r2SCAN+rVV10 with HSE06 band edges gives R3m GeTe(11-20) on P-3m1 SnSe2(0001) a valence offset (film less substrate) of 0.895 eV and a conduction offset (film less substrate) of 0.332 eV.
r2SCAN+rVV10 with HSE06 band edges predicts that the Ge(100)/Ba2PdF6(100) heterojunction has a valence offset (film less substrate) of 3.31 eV and a conduction offset (film less substrate) of -0.0402 eV.
r2SCAN+rVV10 with HSE06 band edges predicts that F-43m BeTe(111)B on P63/mmc SrIn2P2(0001) has a valence offset (film less substrate) of -0.771 eV and a conduction offset (film less substrate) of 0.610 eV.
r2SCAN+rVV10 with HSE06 band edges gives Fd-3m ZnGa2O4(111) on Fm-3m K2Te(111) a valence offset (film less substrate) of -1.31 eV and a conduction offset (film less substrate) of 0.324 eV.
r2SCAN+rVV10 with HSE06 band edges gives the As2O5(110)/Cs2O(10-14) heterojunction a valence offset (film less substrate) of -2.69 eV and a conduction offset (film less substrate) of -1.17 eV.
r2SCAN+rVV10 with HSE06 band edges gives the SrF2(111)/BaSnO3(100) heterojunction, fit 3 a valence offset (film less substrate) of -2.91 eV and a conduction offset (film less substrate) of 3.58 eV.
r2SCAN+rVV10 with HSE06 band edges predicts that the CaCd2Sb2(0001)/tetragonal BaTiO3(100) heterojunction has a valence offset (film less substrate) of 3.49 eV and a conduction offset (film less substrate) of 0.782 eV.
r2SCAN+rVV10 with HSE06 band edges gives the HgCdTe2(100) [zincblende (110)]/InGaP2(112) [zincblende (110)] heterojunction a valence offset (film less substrate) of 0.276 eV and a conduction offset (film less substrate) of -1.07 eV.
r2SCAN+rVV10 with HSE06 band edges predicts that the ZrMo2O8(11-1)/Lu2Si2O7(110) heterojunction has a valence offset (film less substrate) of -0.461 eV and a conduction offset (film less substrate) of -2.86 eV.
r2SCAN+rVV10 with HSE06 band edges predicts that the GaS(0001)/V2O5(001) heterojunction has a valence offset (film less substrate) of 2.33 eV and a conduction offset (film less substrate) of 1.78 eV.
r2SCAN+rVV10 with HSE06 band edges gives the GaAs(111)A/SrZn2P2(0001) heterojunction, fit 2 a valence offset (film less substrate) of 0.170 eV and a conduction offset (film less substrate) of 0.0304 eV.
r2SCAN+rVV10 with HSE06 band edges predicts that the Ga2AsP(100) [zincblende (110)]/RbYS2(11-20) heterojunction has a valence offset (film less substrate) of 1.59 eV and a conduction offset (film less substrate) of 0.126 eV.
r2SCAN+rVV10 with HSE06 band edges predicts that the Ca3SnO(100)/SrS(100) heterojunction has a valence offset (film less substrate) of 3.83 eV and a conduction offset (film less substrate) of 0.651 eV.
r2SCAN+rVV10 with HSE06 band edges gives the Sb2Te3(0001)/HfS2(0001) heterojunction a valence offset (film less substrate) of 1.51 eV and a conduction offset (film less substrate) of -0.122 eV.
r2SCAN+rVV10 with HSE06 band edges gives the ZrSiO4(100)/Ba2ZnN2(110) heterojunction a valence offset (film less substrate) of -5.07 eV and a conduction offset (film less substrate) of 0.235 eV.
r2SCAN+rVV10 with HSE06 band edges predicts that the CaNb2O4(100)/orthorhombic SrZrO3(010) heterojunction has a valence offset (film less substrate) of 3.65 eV and a conduction offset (film less substrate) of 0.443 eV.
r2SCAN+rVV10 with HSE06 band edges gives the HfS3(001)/Nb2O5(100) heterojunction a valence offset (film less substrate) of 1.64 eV and a conduction offset (film less substrate) of -0.526 eV.
r2SCAN+rVV10 with HSE06 band edges predicts that Fm-3m SrSe(100) on P42/mnm SnO2(100) has a valence offset (film less substrate) of 3.06 eV and a conduction offset (film less substrate) of 3.15 eV.
r2SCAN+rVV10 with HSE06 band edges predicts that the ThCu2P2(10-11)/Sb2Te3(0001) heterojunction has a valence offset (film less substrate) of 0.297 eV and a conduction offset (film less substrate) of 0.434 eV.
r2SCAN+rVV10 with HSE06 band edges gives P63/mmc GaS(0001) on P21/c NdCuS2(001) (remark: 4f levels left out) a valence offset (film less substrate) of -0.452 eV and a conduction offset (film less substrate) of -0.245 eV.
r2SCAN+rVV10 with HSE06 band edges gives the PbS(100)/PbSe(100) heterojunction a valence offset (film less substrate) of -0.0253 eV and a conduction offset (film less substrate) of 0.107 eV.
r2SCAN+rVV10 with HSE06 band edges gives P3121 BiPO4(0001) on R3m InSe(0001) a valence offset (film less substrate) of -2.03 eV and a conduction offset (film less substrate) of 1.93 eV.
r2SCAN+rVV10 with HSE06 band edges predicts that the AlN(10-10)/CsF(100) heterojunction has a valence offset (film less substrate) of 3.20 eV and a conduction offset (film less substrate) of 1.50 eV.
r2SCAN+rVV10 with HSE06 band edges gives Immm RbO(001) on Fd-3m Ge(110), fit 3 a valence offset (film less substrate) of -0.868 eV and a conduction offset (film less substrate) of 1.96 eV.